| Formula | Symmetry | System | Functional | Remark | Result |
|---|---|---|---|---|---|
| Ag1 Ca2 Cu2 | C2/c | - | DFT-LDA | doubtful: it includes the strain energy of another functional's geometry | ΔE_f -0.2 eV atom⁻¹ |
| Ba1 Ni2 Sb1 Sn1(100) surface | P4/nmm | film thickness 6.8 Å | r²SCAN | - | vacuum work function 3.4 eV |
| Mo2 N6 Ta1 W3 | P3m1 | neutral N monovacancy (site 6 of 6), supercell of 48 atoms | HSE | - | density of electronic states g(E) within roughly 0.4 eV on either side of the Fermi level 0.470 states/eV per atom |
| Fe1 In2 S4(101) surface | I4̄2m | film thickness 9.9 Å | r²SCAN | - | largest local magnetic moment (spin contribution) 3.291 μB |
| ordered Si₀.₅Ge₁.₅C₃ | Cm | - | GFN1-xTB (tight binding) | - | m_h* (harmonic average over directions) 0.405 mₑ; alloy formation enthalpy from the Cm parent compounds Si₂C₃ and Ge₂C₃ -11.04 meV per atom |
| Be1 Hg3 Te4 | Amm2 | - | GGA-PBEsol | - | calculated E_g 0.0 eV |
| O1 Y4 | Pm3̄m | neutral Y monovacancy (14-fold site), supercell of 35 atoms | DFT-LDA | - | density of electronic states g(E) within roughly 0.4 eV on either side of the Fermi level 1.121 states/eV per atom |
| Co12 Hf1 Si8 Ti1 | P6̄m2 | - | r²SCAN-L | - | density of electronic states g(E) within roughly 0.4 eV on either side of the Fermi level 0.695 states/eV per atom |
| As1 Ga3 N1 Sb1(010) surface | Imm2 | film thickness 7.8 Å | MS-PBEl | doubtful: the k-mesh, or the interpolation on it, may be too coarse | density of electronic states g(E) within roughly 0.2 eV on either side of the Fermi level 0.152 states/eV per atom |
| SrSbAsO6 | P312 | (11-20) surface, 10.2 Å film | r²SCAN+rVV10 | - | surface energy per unit area 1.3 J m⁻² |
| ZnC₄H₂O₄ | C2/c | P-on-C substitution (next to 1 H), 1 out of 16 | HSE | doubtful: it includes the strain energy of another functional's geometry | ΔE_sub 1.3 eV |
| As2 Pt1 Rb4(112̄0) surface | R3̄m | film thickness 14.5 Å | MS-B86bl | doubtful: it includes the strain energy of another functional's geometry | surface energy per unit area 0.2 J m⁻² |
| Al8 Ni1 Zr2 | P4/mmm | neutral Al monovacancy (site 2 of 3), supercell of 33 atoms | AM05 | - | density of electronic states g(E) within roughly 0.4 eV on either side of the Fermi level 0.359 states/eV per atom |
| Al1 Li1 O2 | I4₁/amd | Zn-on-Al substitution, 1 out of 10 | SevenNet-0 (machine-learned potential) | - | ΔE_sub 5.2 eV |
| Cd1 Hg2 S4 Zn1(100) surface | I4̄2m | film thickness 11.5 Å | HISS+SOC | - | calculated minimum direct band gap 2.260 eV |
| Cu2 In2 Sb1(100) surface | C2/m | film thickness 17.2 Å | HSE | - | vacuum work function 4.0 eV |